Computed values

Q: What does DFT (PBEsol) give for magnesium germanium nitride [No. 156]?
A: The bulk modulus K is 138 GPa.

Q: What does PBE+D3 give for Hg₄SeTe₂S [No. 39]?
A: The total energy minus that of the Pm configuration in which 46% of pairs are unlike is -0.570 meV/atom.